DFT results

According to r²SCAN, RbSc2Hf4TiN8 (space group R-3m) has a volume of 12.3 Å³/atom.
According to a search for surface states (r2SCAN), CaBePH (space group P3m1) has a calculated reach of empty surface states into the gap of 0.21 eV, a calculated reach of filled surface states into the gap of 0.00 eV and a calculated part of the gap that surface states fill of 0.21 eV.
According to r2SCAN+rVV10, monoclinic ZnRuP₂O₇ (space group P2₁/c) has a volume of 11.0 Å³/atom.
At the r2SCAN+rVV10, without spin-orbit coupling, at 300 K level, triclinic GaS₂ (space group P-1) shows a density-of-states mass of the electrons of 0.58 mₑ and a density-of-states mass of the holes of 5.05 mₑ.